First-principles data

| Crystal | Symmetry | System | Theory | Computed bandgap including spin-orbit coupling (negative if the bands overlap) [eV] |
|---|---|---|---|---|
| CaIn2Se4 | R-3m | temperature: 300, doping: 20 | DFT-r2SCAN | 0.36 |